BiO2 in C2/c by r2SCAN → electron band mass 0.69 m₀
triclinic F5O2Pd in P1, no. 1 by mBEEF → electronic DOS in a window of about ±0.2 eV centered on the Fermi energy 0.679 states/eV per atom
SiSb4Te7 in P-3m1, -2.4% biaxial strain in the (0001) plane by r²SCAN+rVV10 → strain along the (0001) plane normal 2.538 %
tetragonal Co4EuSb3 in P4/mmm, no. 123 by MACE-MPA-0 (machine-learned potential) → bulk modulus B0 75 GPa
orthorhombic InYZn in Imm2, no. 44 by LDA → electronic DOS in a window of about ±0.2 eV centered on the Fermi energy 0.530 states/eV per atom
Sc2Ni3 in Cmce by r2SCAN → bulk modulus B0 129 GPa
rhombohedral LiO2Sc in R-3m, no. 166 by SevenNet-l3i5 (machine-learned potential) (remark: without LO-TO splitting) → highest-frequency Γ mode without LO–TO splitting 808 cm^-1
cubic Be5Fe in F-43m, no. 216, ferromagnetically ordered by PBEsol → cell volume per atom 8.1 Å³/atom